Computed values

r2SCAN gives SnPb3Se4 in Pm-3m (remark: doubtful: it includes the strain energy of another functional's geometry) an alloy formation enthalpy from the Fm3̄m parent compounds PbSe and SnSe of 5.908 meV per atom.